compound, space group, experiment, functional, optical birefringence, refractive index n
two-layer pseudowollastonite (CaSiO3), -, "refractive index = 1.611 (pseudowollastonite, at 589 nm); CaSiO3 (wollastonite, P-1): size of the birefringence = 0.0135 (single crystal, average value for the natural mineral)", "r2SCAN, of the electrons alone, at long wavelengths", 0.040, 1.648
Hf2ZrGeO8, "I-42m, #121", -, "HSE06, of the electrons alone, at long wavelengths", 0.060, 2.085